DFT results

When Li2MnNi4Ga3 [R3m] is calculated with r2SCAN, the formation enthalpy is -0.36 eV per atom.
When GaTaO4 [P2_1] is calculated with r2SCAN+rVV10, the formation enthalpy is -2.68 eV per atom.
When SrAl2ThO6 [R32] is calculated with r2SCAN, the formation enthalpy is -3.53 eV per atom.
When Mg2Hf3Zr2O12 [P-1] is calculated with PBE, the formation enthalpy is -3.25 eV per atom.
When PtSeS [P3m1] is calculated with r2SCAN, the formation enthalpy is -0.44 eV per atom.
When BaP2 [P21/c] is calculated with r2SCAN+rVV10, the formation enthalpy is -1.02 eV per atom.
We ran HSE06 on CaAl2ThO6 [Pmma] and found that its formation enthalpy is -3.38 eV per atom.
When Sr5NiZn4 [P-1] is calculated with r2SCAN, the formation enthalpy is -0.15 eV per atom.
When HfFeAs [Pnma] (no spin) is calculated with r2SCAN, the formation enthalpy is -0.58 eV per atom.
When Sm2O(O2)2 [P4/mbm] is calculated with r2SCAN, the formation enthalpy is -2.23 eV per atom.
We ran r2SCAN+rVV10 on Zr3Be4As [R-3m] and found that its formation enthalpy is -0.52 eV per atom.
We ran r2SCAN on BaMnN3 [Pbcm] and found that its formation enthalpy is -0.42 eV per atom.